Compound; Space group; Case; Theory; Remark; Electron work function [eV]
ZrSnS2Se2; -; Al substituting for Sn in a sheet, under -0.5% of biaxial strain in its plane, 25% Al; LDA; doubtful; 6.47
Pt8Pd; -; (110) film, about 12 Å thick ({100} on the underlying cubic axes), with Ru for the outermost Pt; PBEsol; -; 5.28
β-RbCO₂ (010) surface; -; slab thickness = 22.6 Å; PBEsol; -; 3.84
Ti₂GaC (titanium gallium carbide); R3m, No. 160; (11-20) surface plane, slab thickness = 7.6 Å; HSE06; -; 2.84
YRu₂GeSi; -; (100)-oriented slab, thickness ≈ 8 Å, Ni substituted for the outermost Ru; SOGGA; -; 4.10
LaNiSiN (100) surface; P4/nmm, No. 129; slab thickness = 5.7 Å; PBEsol; -; 3.13
WCrO4; Cmmm; (010) surface, 10.0 Å film; HSE03; "not the ground state; doubtful: this k-mesh is coarse for a metal"; 4.59
Ti-V-W compound Ti₂V₄W₃; P-3m1, No. 164; (10-10) surface plane, slab thickness = 11.3 Å; r2SCAN; -; 3.78
ScOI; -; fluorine substitutional on oxygen (FO) (site 2 of 2) in a sheet, 1/8 substitution; SCAN+rVV10; -; 3.56
Ag-Cu compound AgCu₈; R-3, No. 148; (10-11) surface plane, slab thickness = 3.8 Å; r2SCAN; doubtful; 4.42
YAg2In; Fm-3m; (110) surface, 7.3 Å film; MS-PBEl; -; 3.69
Pt-Pd-Cu compound PtPdCu₂; -; (110)-oriented slab, with a thickness of about 8 Å; HSEsol; -; 5.37
SrRh₂SiGe (110) surface; P4/nmm, No. 129; slab thickness = 8.5 Å; r²SCAN-L; -; 3.59
Ta-Co-Al compound TaCo₂Al₅; I4/mmm, No. 139; (100) surface plane, slab thickness = 7.8 Å; HSE03; -; 4.61
LaPd₆Te₂ (lanthanum palladium telluride); I4mm, No. 107; (100) surface plane, slab thickness = 6.2 Å; BEEF-vdW; -; 4.40
NiZrGeAs (100) surface; P4/nmm, No. 129; slab thickness = 5.6 Å; r2SCAN; -; 4.50
LaNi₂SbN (100) surface; Cmcm, No. 63; slab thickness = 7.5 Å; r²SCAN+rVV10; -; 4.02
Ni-Fe compound Ni₃Fe; P4/mmm, No. 123; (110) surface plane, slab thickness = 5.2 Å; HSE06; -; 4.56
Sc-Zr-In compound ScZr₄In₅; P4/mmm, No. 123; (110) surface plane, slab thickness = 8.8 Å; PBEsol; -; 3.90
Sr2Cu; I4/mcm; (101) surface, 10.3 Å film; rev-vdW-DF2; -; 2.59
V-Pd compound VPd₁₁; Cmmm, No. 65; (010) surface plane, slab thickness = 17.4 Å; HSEsol; -; 5.08
Y-Ir-Zn compound Y₅IrZn₄; P4/mmm, No. 123; (110) surface plane, slab thickness = 7.4 Å; HSE06; -; 3.58
NbWGe4; C2/m; (110) surface, 6.2 Å film; PBEsol; -; 4.79
Ti-Mo-Mn compound Ti₂MoMn₃; P4/mmm, No. 123; (110) surface plane, slab thickness = 4.2 Å; r2SCAN; doubtful; 4.34